Q: What does HSE06 give for the O–Zn complex (O_{N}–Zn_{Al}) in AlN (aluminum nitride) (charge +1, spin 1/2, about Cs symmetry, nucleus: N with 4 Al at 1.88 to 1.90 Å, 2.96 Å from the atom with the most spin)?
A: The isotropic hyperfine parameter A_iso of ¹⁴N is 2.12 MHz, the nitrogen-14 anisotropic hyperfine parameter (A∥ − a)/2 is 2.67 MHz, the ¹⁴N nuclear quadrupole coupling constant is 0.37 MHz, the asymmetry parameter η is 0.06, the spin density integrated over the atom's Voronoi cell is 0.047 electrons and the integrated s spin density inside the atomic PAW sphere is 0.001 electrons.